DFT results

TiTaWMo (space group Pmmm); PET-MAD-S 1.6 (machine-learned potential); bulk modulus B: 181 GPa
Cs4RbAgO2Te (space group P4/mmm); MACE-MPA-0 (machine-learned potential); bulk modulus B: 19 GPa
rhombohedral GaTi2N (space group R-3m, #166); PBEsol; bulk modulus B: 167 GPa; vs experiment: GaTi2N (hexagonal, P63/mmc): bulk modulus 189 GPa (fit to compression data up to about 50 GPa)
monoclinic HgBa2SOBr2 (space group Cm, #8); SevenNet-0 (machine-learned potential); bulk modulus B: 23 GPa
Hg3Zn3S4Te2 (space group Cm); PBEsol; bulk modulus B: 57 GPa
hexagonal GaCuPt (space group P63/mmc, #194); PBEsol; bulk modulus B: 192 GPa
tetragonal Rh3ScY2 (space group P4/mmm, #123); PET-OMAD-S (machine-learned potential); bulk modulus B: 119 GPa
orthorhombic Au3AgLa (space group Imm2, #44); PET-OMat-S (machine-learned potential); bulk modulus B: 86 GPa
HfPtSSe3 (space group P3m1); rVV10; bulk modulus B: 40 GPa
half-Heusler IrHfSb; r2SCAN; bulk modulus B: 172 GPa
tetragonal ordered Ta0.75Nb1.25Mo (space group I4/mmm, #139); PBEsol; bulk modulus B: 219 GPa
rhombohedral ordered Al2Si0.5Ge1.5O7 (space group R-3m, #166); MACE-MPA-0 (machine-learned potential); bulk modulus B: 223 GPa
monoclinic ordered Ru3Zn2Si0.5Ge0.5 (space group C2/m, #12); PBEsol; bulk modulus B: 219 GPa
trigonal IrRuSrO6 (space group P312, #149); r2SCAN (remark: doubtful); bulk modulus B: 103 GPa
cubic PtLaSb (space group F-43m, #216); PBEsol; bulk modulus B: 97 GPa
orthorhombic VTa2B4 (space group Immm, #71); HSE06; bulk modulus B: 305 GPa
monoclinic Sn2CdPbS4 (space group C2/m, #12); PET-OMat-S (machine-learned potential); bulk modulus B: 33 GPa
NaInTiF6 (space group P312); PBEsol; bulk modulus B: 23 GPa
cadmium telluride (CdTe); r2SCAN; bulk modulus B: 41 GPa; vs experiment: bulk modulus 42.4 GPa (cubic, 298 K)
rhombohedral MoV2N3 (space group R32, #155); PBEsol; bulk modulus B: 369 GPa
cubic AlZnAgTi (space group F-43m, #216); PBEsol; bulk modulus B: 121 GPa
tetragonal ZnY4Ge3 (space group P4/mmm, #123); PET-OMat-S (machine-learned potential); bulk modulus B: 66 GPa
Sb4Se3 (space group R-3m); rev-vdW-DF2; bulk modulus B: 39 GPa
tetragonal Al6CuBa (space group P4/mmm, #123); PBEsol; bulk modulus B: 68 GPa